Computed values

Within DD-RSH-CAM, As on Se's site in MgZn3Se4 (space group P-43m) (an ordered alloy) is found to have a d_min(As–Zn), q = +1 of 2.44 angstrom, an As off-site displacement, q = +1 of 0.76 angstrom, a d_min(As–Zn), q = 0 of 2.44 angstrom and an As off-site displacement, q = 0 of 0.18 angstrom.